| crystal | case | theory | remark | energy of substitutional Mn relative to the lowest-energy Mn configuration there [eV] | relative energy of the substitutional Mn–vacancy pair on Cu sites, referenced to the most stable Mn state there [eV] |
|---|---|---|---|---|---|
| diffusive transport of manganese along the Cu(111)/TiN(111) coincidence interface (TiN terminated by Ti) | 4:3 lattice match, 30° rotation, strains of -2.4% and -2.4% in TiN | r2SCAN | this method missed its lab check; an idealized interface | 0.00 | 0.88 |
| Mn diffusion in bulk fcc Cu | - | PBEsol | the same calculation in r2SCAN missed its lab check | 0.00 | 1.25 |